Ru(0001) fully covered with fcc-site H, C atom (in C8H22N2Si; bonded to 3 H and C; C-C 1.53 Å) of reacted SiH2(NHtBu)2 (turned into C8H23N2Si (with H from the slab, on Ru)), coverage 0.63 per nm²; r²SCAN+rVV10 (remark: other products may be lower); bond length C-H 1.09 Å; height above the adsorbate-free surface's top heavy atom 3.7 Å
bare (0001) face of beta-Si$_{3}$N$_{4}$, C atom (in C3H7O; bonded to H, O and 2 C) of reacted AlMe2(OiPr) (split into Al (on N), 2 × CH3 (on Si) and C3H7O (on Si)), coverage 0.67 per nm²; r²SCAN+rVV10 (remark: the surface is metastable, as it has a lower form; other products may be lower); bond length C-H 1.10 Å; bond length C-O 1.44 Å; shortest bond length C-C 1.51 Å; longest bond length C-C 1.52 Å; height above the adsorbate-free surface's top heavy atom 2.4 Å
hydrogen-passivated Ge(100)-2×1 surface with a single H on every dimer atom, C atom (in C2H5; bonded to 2 H and C, and to Ge of the surface) of the adsorbed product of the step Ge-H* + ZnEt2 → Ge-Et* + ZnHEt, coverage 0.78 per nm²; r²SCAN+rVV10 (remark: the product may have lower forms); bond length C-H 1.09 Å; bond length C-C 1.52 Å; bond length C-Ge (to the surface) 1.97 Å; height above the adsorbate-free surface's top heavy atom 1.9 Å
Al$_{2}$O$_{3}$ (amorphous, 7.2 surface OH per nm²), C atom (bonded to 3 H and C; one of 8 alike) of intact adsorbed Hf(NEt2)4, coverage 0.45 per nm²; r²SCAN+rVV10 (remark: one small patch, and a learned potential made the glass; the surface is metastable, as it has a lower form; at best metastable, as a reacted form is lower); bond length C-H 1.09 Å; bond length C-C 1.52 Å; height above the adsorbate-free surface's top heavy atom 1.8 Å
HfO$_{2}$ (amorphous, 6.7 surface OH per nm²), C atom (in a molecule with no bond to the surface; bonded to 3 H and C; one of 2 alike) of intact adsorbed Ru(EtCp)2, coverage 0.84 per nm²; r²SCAN+rVV10 (remark: one small patch, and a learned potential made the glass); bond length C-H 1.09 Å; bond length C-C 1.52 Å; height above the adsorbate-free surface's top heavy atom 0.6 Å
hydroxylated m-ZrO$_{2}$($\bar{1}$11) at a bridging OH coverage of 4.5 nm⁻², C atom (bonded to H and 3 F) of intact adsorbed CHF3, coverage 0.75 per nm²; r²SCAN+rVV10; bond length C-H 1.09 Å; shortest bond length C-F 1.33 Å; longest bond length C-F 1.37 Å; height above the adsorbate-free surface's top heavy atom 1.6 Å
H-terminated Si$_{0.5}$Ge$_{0.5}$(100)-(2×1) (one H per dimer atom), C atom (in C9H17N2Zr; bonded to H, 2 C and Zr; one of 5 alike) of the adsorbed product of the step Si-H* + ZrCp(NMe2)3 → Si-Zr(C5H5)(NMe2)2* + HNMe2, coverage 0.82 per nm²; r²SCAN+rVV10 (remark: one random arrangement of the alloy; the product may have lower forms); bond length C-H 1.08 Å; shortest bond length C-C 1.41 Å; longest bond length C-C 1.42 Å; bond length C-Zr 2.52 Å; height above the adsorbate-free surface's top heavy atom 3.7 Å
α-cristobalite SiO2(101) with 4.9 single silanols per nm², C atom (in C7H17HfN2O2; bonded to H and 2 O) of the adsorbed product of the step O-Hf(NEtMe)3* + HCOOH → O-Hf(NEtMe)2(O2CH)* + HNEtMe (earlier: Hf(NEtMe)4 binds at O-H and loses NEtMe as HNEtMe), coverage 0.61 per nm²; r²SCAN+rVV10 (remark: the product may have lower forms); bond length C-H 1.10 Å; shortest bond length C-O 1.26 Å; longest bond length C-O 1.27 Å; height above the adsorbate-free surface's top heavy atom 2.3 Å
hydroxylated (010) face of beta-Ga$_{2}$O$_{3}$ bearing 5.8 terminal and 5.8 bridging OH groups per square nanometer, C atom (in C2H6GaO3; bonded to 3 H and O) of the adsorbed product of the step O-GaMe2* + O3 → O-GaMe(OOOMe)* (earlier: GaMe3 binds at O-H and loses Me as CH4), coverage 0.73 per nm²; r²SCAN+rVV10 (remark: the product may have lower forms); bond length C-H 1.09 Å; bond length C-O 1.43 Å; height above the adsorbate-free surface's top heavy atom 2.0 Å